Q: What does DFT (PBEsol) give for BiSnBa2O6 [Fm-3m, cubic] (remark: without LO-TO splitting)?
A: The highest-frequency Γ mode without LO–TO splitting is 653 cm⁻¹.

Q: What does hybrid DFT (HSE06) give for Ir2MoTi3 [Cmmm, orthorhombic] (remark: without LO-TO splitting)?
A: The highest-frequency Γ mode without LO–TO splitting is 310 cm⁻¹.

Q: What does DFT (r2SCAN) give for TlCs4Br5 [I4, tetragonal] ((001)-plane biaxial strain: +1%) (remark: without LO-TO splitting)?
A: The highest-frequency Γ mode without LO–TO splitting is 83 cm⁻¹.

Task: estimate the DFT (r2SCAN) result for NiRhHg3Mg [C2/m, monoclinic] (8 GPa) (remark: without LO-TO splitting).
Answer: highest-frequency Γ mode without LO–TO splitting 350 cm⁻¹